{"formula": "bare (100) facet of MgO", "case": "ligand transfer O* + Htfac → O-H* + tfac* (tfac = trifluoroacetylacetonate), which hands tfac to a top Mg atom (originally bonded to 5 O), 1.41 nm² slab cell", "xc": "r2SCAN+rVV10", "length of the new O-Mg bond in the product [Å]": 2.23, "length of the new H-O bond in the product [Å]": 0.99}